harmonic transition-state theory on RPBE//rev-vdW-DF2 predicts that the reaction Ru(Me-amd)2(CO)2* → Ru(Me-amd)(CO)2* + Me-amd* on Ru(0001) precovered with 5.0 H per nm² (1.59 nm² cell, Me-amd: N,N'-dimethylacetamidinate) (remark: the search may have missed a lower arrangement of the layer; DFT didn't follow the whole path; may be too fast, as any rise to the separated fragments isn't counted) has a log₁₀ of the forward rate constant k$_{f}$ (s⁻¹) at 200 °C of 12.6, a log₁₀ of the forward rate constant k$_{f}$ (s⁻¹) at 300 °C of 12.8, a log₁₀ of the forward rate constant k$_{f}$ (s⁻¹) at 400 °C of 12.9 and a log₁₀ of the reaction probability per gas-surface collision at 300 °C, without blocking by the layer of -10.5.

harmonic transition-state theory on rev-vdW-DF2 predicts that the bond-breaking step BCl$_{2}$* → BCl* + Cl* on boron-precovered molybdenum (110), 23.2 B nm⁻² (1.12 nm² cell) (remark: this method missed its lab check on clean surfaces' barriers) has a log₁₀ of the forward rate constant k$_{f}$ (s⁻¹) at 200 °C of 10.0, a log₁₀ of the forward rate constant k$_{f}$ (s⁻¹) at 300 °C of 10.4, a log₁₀ of the forward rate constant k$_{f}$ (s⁻¹) at 400 °C of 10.7 and a log10 k$_{b}$ (s⁻¹ per site, unit coverages) at 300 °C of 3.9.